Simulation summary

HISS predicts that Heusler FeCo2Ge has a computed E_g of 0.00 eV.

AM05 gives YScHf2Ag2 in P-1, no. 2 a computed E_g of 0.00 eV.

DFT-HSE06 gives FeB-type MnB in Pnma (+1% biaxial strain in the (100) plane) a computed E_g of 0.00 eV. As measured, unstrained MnB (Pnma) has a band gap of 0 eV (a metal, no gap).

DFT-PBEsol predicts that CsHI2 in I4/mcm, no. 140 has a computed E_g of 3.78 eV.

GLLB-SC gives Al2PAs in P3m1 (at 1 GPa) a computed E_g of 2.93 eV.

DFT (LDA) gives Ba2ZrGeO6 in Fm-3m, no. 225 a computed E_g of 3.60 eV.

r2SCANh predicts that NaCd2InSe3S in Cm, no. 8 (using the NaCd2GaSe3S cell parameters) has a computed E_g of 2.16 eV.

HSE06+D3(BJ) predicts that TaZr2Te6 in P-3m1, no. 164 has a computed E_g of 0.00 eV.